DFT results

[r2SCAN+D3(BJ)-ATM] ZnAl2SnO6 (No. 146): lowest optical phonon at the zone centre (negative if imaginary) = 144.1 cm⁻¹, mean electronic relative permittivity = 3.686, long-wavelength refractive index (mean over directions) = 1.920, birefringence (extraordinary less ordinary index) = -0.050